- a-In–Ga–Zn–O with cation ratio In:Ga:Zn = 1:4:1, O atom (bonded to 1 In and 2 Ga; 3.64 Å from the defect) at interstitial H (charge +1; as a hydroxyl; nearest metals Ga at 2.2 Å, Zn at 2.4 Å, Ga at 2.7 Å, In at 2.8 Å and In at 2.9 Å): LAK on r²SCAN geometries (remark: such values missed their lab check; a learned potential made the glass) quadrupole coupling C_Q of ¹⁷O -4.64 MHz
- amorphous In-Ga-Zn oxide (In:Ga:Zn = 5:1:6), O atom (bonded to 1 In and 3 Zn; 3.81 Å from the defect) at interstitial H (charge -1; as a hydroxyl; nearest metals Zn at 2.3 Å, Zn at 2.6 Å, In at 2.7 Å, In at 2.9 Å and In at 2.9 Å): LAK on r²SCAN geometries (remark: such values missed their lab check; a learned potential made the glass; it may ionize in a larger cell; metals trap two of the electrons, and in HSE06 such forms are almost never as stable as charge +1; includes a lasting rearrangement of the glass) quadrupole coupling C_Q of ¹⁷O -2.64 MHz
- non-crystalline InGaZnO4, O atom (bonded to 2 In and 1 Ga; 2.80 Å from the defect) at interstitial H (charge -1; as H on metal; nearest metals Zn at 1.6 Å, In at 1.9 Å, Zn at 2.5 Å, Ga at 3.5 Å and Ga at 3.5 Å): r²SCAN (remark: such values missed their lab check; a learned potential made the glass; usually not the lowest form at this charge) quadrupole coupling C_Q of ¹⁷O 6.10 MHz, field-gradient asymmetry η 0.59
- amorphous In-Ga-Zn oxide (In:Ga:Zn = 1:1:4), O atom (bonded to 2 In and 2 Zn; 3.29 Å from the defect) at an O vacancy with one H 4.2 Å away (charge -1; as H on metal; the missing O was bonded to 1 In and 3 Zn; the metals nearest to the vacant site are Ga at 1.5 Å, In at 1.8 Å, Zn at 2.5 Å, Zn at 2.6 Å and Zn at 3.3 Å): r²SCAN (remark: such values missed their lab check; a learned potential made the glass; metals trap two of the electrons, and in HSE06 such forms are almost never as stable as charge +1) quadrupole coupling C_Q of ¹⁷O -2.17 MHz, field-gradient asymmetry η 0.59
- indium gallium oxide (amorphous, 1 In per 2 Ga), O atom (bonded to 4 Ga at 1.83 to 2.10 Å), pristine, quenched model 8: r²SCAN with semicore states (remark: such values missed their lab check; a learned potential made the glass) quadrupole coupling C_Q of ¹⁷O -2.84 MHz
- indium zinc oxide (amorphous, 5 In per 1 Zn), O atom (bonded to 4 In at 2.10 to 2.43 Å), pristine, quenched model 3: r²SCAN with semicore states (remark: such values missed their lab check; a learned potential made the glass) quadrupole coupling C_Q of ¹⁷O 4.82 MHz
- indium zinc oxide (amorphous, 2 In per 1 Zn), O atom (bonded to 1 In and 2 Zn; 2.99 Å from the defect) at an O vacancy (charge +2; the missing O was bonded to 4 In; nearest metals In at 2.3 Å, In at 2.4 Å, In at 2.5 Å, In at 2.8 Å and Zn at 3.4 Å): HSE06 on r²SCAN geometries (remark: such values missed their lab check; a learned potential made the glass) quadrupole coupling C_Q of ¹⁷O 6.37 MHz
- a-In–Ga–Zn–O with cation ratio In:Ga:Zn = 4:1:1, O atom (bonded to 3 In and 1 Zn at 2.04 to 2.38 Å), pristine, quenched model 6: LAK on r²SCAN geometries (remark: such values missed their lab check; a learned potential made the glass) quadrupole coupling C_Q of ¹⁷O -1.41 MHz
- a-In–Ga–Zn–O with cation ratio In:Ga:Zn = 3:1:1, O atom (bonded to 2 Ga and 1 Zn; 2.64 Å from the defect) at an O vacancy (charge 0; the missing O was bonded to 2 In and 1 Ga; nearest metals In at 1.6 Å, Ga at 1.7 Å, In at 2.2 Å, In at 3.1 Å and Zn at 3.5 Å): r²SCAN (remark: such values missed their lab check; a learned potential made the glass) quadrupole coupling C_Q of ¹⁷O 5.78 MHz, field-gradient asymmetry η 0.32
- a-In–Ga–Zn–O with cation ratio In:Ga:Zn = 2:1:1, O atom (bonded to 1 Ga and 3 Zn; 2.90 Å from the defect) at an O vacancy holding one H (charge -1; as H on metal; the missing O was bonded to 1 In, 1 Ga and 1 Zn; nearest metals Zn at 1.5 Å, Ga at 1.8 Å, In at 2.0 Å, Ga at 2.7 Å and Zn at 3.5 Å): LAK on r²SCAN geometries (remark: such values missed their lab check; a learned potential made the glass; the structure isn't a minimum in HSE06; it may ionize in a larger cell; metals trap two of the electrons, and in HSE06 such forms are almost never as stable as charge +1) quadrupole coupling C_Q of ¹⁷O 2.92 MHz
- non-crystalline Ga2O3, O atom (bonded to 3 Ga; 3.26 Å from the defect) at interstitial H (charge +1; as a hydroxyl; nearest metals Ga at 2.4 Å, Ga at 2.5 Å, Ga at 3.0 Å, Ga at 3.1 Å and Ga at 3.2 Å): r²SCAN (remark: such values missed their lab check; a learned potential made the glass) quadrupole coupling C_Q of ¹⁷O 5.16 MHz, field-gradient asymmetry η 0.57
- amorphous In-Ga-Zn oxide (In:Ga:Zn = 3:2:1), O atom (bonded to 2 In and 1 Ga; 3.77 Å from the defect) at interstitial H (charge +1; as a hydroxyl; nearest metals Ga at 2.5 Å, In at 2.7 Å, Zn at 2.8 Å, Ga at 3.1 Å and In at 3.1 Å): r²SCAN (remark: such values missed their lab check; a learned potential made the glass; includes a lasting rearrangement of the glass) quadrupole coupling C_Q of ¹⁷O -3.64 MHz, field-gradient asymmetry η 0.79